Calculated properties

r²SCAN gives the bcc Mo(110) / 28.3 O atoms per nm² / bcc W(110) junction (stack given from the bottom up, maximum strain 0.3%, parallel close-packed rows) (remark: an idealized interface) a mean net atomic charge of interlayer O (Bader analysis) of -1.12 e, a closest O-Mo approach of 1.98 Å and a closest O-W approach of 1.99 Å.